Computed values

optB88-vdW run on Ag2GaAlS4 [C2] finished: calculated band gap = 1.45 eV